Calculated properties

We ran r2SCAN+U on ilmenite-type SnMnO$_3$ (remark: without LO-TO splitting) and found that its maximum zone-center phonon frequency (no LO-TO splitting) is 616 1/cm.

We ran r2SCAN+rVV10 on ordered CaSe$_{0.75}$S$_{0.25}$ (space group P4/mmm, tetragonal) (absolute temperature 300 K) and found that its cubic anharmonicity of the forces at classical thermal amplitudes as a percentage of the harmonic term is 17, its percentage share of four-phonon interactions in the scattering of heat-conducting phonons is 10 and its percentage of lattice thermal conductivity from wave-like tunnelling is 1.